W on an Al site at the Σ5 (310)[001] symmetric tilt grain boundary of θ-phase CuAl2, replacing the most tightly squeezed aluminum atom, one solute atom for every 0.91 nm²; r2SCAN (remark: not checked against measurements); energy change on moving the solute from a substitutional site in bulk CuAl2 to the segregation site: 0.39 eV
Al-terminated θ-CuAl2(001)/O-terminated α-quartz SiO2(0001) coincidence interface with W on the Cu site, most compressed Cu site, solute density 1/1.08 nm⁻², coincidence cell 3:5, twist 15°, ε(SiO2) = 3.5%, -0.4%; r2SCAN (remark: not checked against measurements; an idealized interface, with no sites tried inside the SiO2; the partner has distorted; the solute relaxes over 1 Å off that site); energy change on moving the solute from a substitutional site in bulk CuAl2 to the segregation site: 0.16 eV
Ti substituting for Al at the coincidence interface of Al-terminated θ-CuAl2(001) with Ti(0001), replacing one Al atom 3.3 Å from the interface, one solute per 1.08 nm², 3:15 commensurate surface cells, twist angle 15°, in-plane strains of 0.1% and -3.6% in Ti; r2SCAN (remark: not checked against measurements; an idealized interface, with no sites tried inside the Ti; the partner has distorted; the host has moments that may be an artifact; the interface was relaxed in a higher electronic state); energy change on moving the solute from a substitutional site in bulk CuAl2 to the segregation site: -0.19 eV
θ-CuAl2(001)/WC-type TaN(0001) coincidence interface with Al and Ta terminations respectively, P on an Al site, most compressed Al site, solute density 1/1.08 nm⁻², coincidence cell 3:15, twist 15°, ε(TaN) = 0.1%, -3.7%; r2SCAN (remark: not checked against measurements; an idealized interface, with no sites tried inside the TaN); energy change on moving the solute from a substitutional site in bulk CuAl2 to the segregation site: -0.19 eV
Cu-site Ag at the Al-terminated θ-CuAl2(001)–BLG coincidence interface, area per solute 1.08 nm², commensurate at 3:20 surface cells, twist angle of 15°, in-plane strains of 3.5% and -0.4% in the graphene; rev-vdW-DF2 (remark: not checked against measurements; an idealized interface, with no sites tried inside the graphene); segregation energy at the most stable site, relative to a substitutional site in bulk CuAl2 (negative = favorable segregation): -0.34 eV